Calculated properties

Zr₅Sb₄ (P6₃/mcm) | DFT-r2SCAN | ρ_calc 7.82 g/cm³ | decomposition energy (negative if stable) 49 meV atom⁻¹ | atomisation energy per atom 5.07 eV/atom | electronic DOS g(EF) 0.70 per eV per atom
BiHgK (P6̄m2) | r²SCAN+rVV10 | formation enthalpy -0.33 eV/atom
ordered WSe₁.₅S₀.₅ (P6̄m2) | r²SCAN+D4, averaged at 300 K | mean hole effective mass mh* 1.18 m_e
IrOsP (F4̄3m) | DFT-r2SCAN | ρ_calc 16.07 g/cm³ | decomposition energy (negative if stable) 274 meV atom⁻¹ | atomisation energy per atom 6.37 eV/atom | electronic DOS g(EF) 0.77 per eV per atom
beta-Pb₃P₂O₈ | r²SCAN+rVV10 | formation enthalpy -2.10 eV/atom; vs expt.: Pb3P2O8 (C2/c): formation enthalpy = -620.3 kcal/mol (single crystal, 298 K)
Sr₄Ra (I4/m) | linear response in PBEsol | λep 0.14
Ga₁₁InB₄O₂₄ (Pm) | DFT-r2SCAN | DOS effective mass of electrons mde 0.33 m_e | lightest principal electron mass 0.33 m_e | electron effective mass in the heaviest direction 0.36 m_e | vertical energy gap from the conduction band edge to the next band up 2.37 eV | density of states effective mass of holes mdh 9.20 m_e | hole effective mass in the lightest direction 1.92 m_e
WO₂F₂ (Fmm2) | DFT-HSE06 | calculated electronic band gap 4.26 eV